DFT results

When a nanosheet of Mo2WTe6 is calculated with RPBE (remark: doubtful: it includes the strain energy of another functional's geometry), the alloy formation energy referenced to the corresponding MoTe2 and WTe2 sheets is -1.341 meV atom⁻¹.